Task: estimate the hybrid DFT (HSE06) result for HgZn$_3$Se$_4$ in I-42m.
Answer: Young's modulus 66.4 GPa, shear modulus 25 GPa and bulk modulus of elasticity 59 GPa

Task: estimate the HSE06+D3 result for InAlTeS$_2$ in Cmc2$_1$.
Answer: calculated energy band gap 2.00 eV

Q: What does DFT (r2SCAN) give for Ni$_7$PdSi$_8$ in P-1?
A: The V/N is 12.3 A^3/atom.

Q: What does DFT (r2SCAN) give for a (100) slab of CaAl$_2$Se$_2$S$_2$ in Ama2?
A: The surface energy per unit area is 0.37 J/m².

Q: What does r2SCAN+DMFT at 600 K with a fixed double counting give for VCo$_2$B$_4$ in Immm?
A: The magnetic-ion character at the poorer band edge in DMFT, set to 0 if gapless or if a wide band determines the gap is 0.00 %.

Task: estimate the DFT (r2SCAN) result for Al$_2$GeSe in I-42d.
Answer: calculated energy band gap 1.53 eV

Task: estimate the DFT (r2SCAN) result for InAl$_3$N$_4$ in Cm.
Answer: shear modulus 103 GPa and Young's modulus 261 GPa

Q: What does hybrid DFT (HSE06) give for LiSr$_3$RuO$_6$ in R-3c?
A: The calculated direct gap E$_g$^dir is 2.93 eV.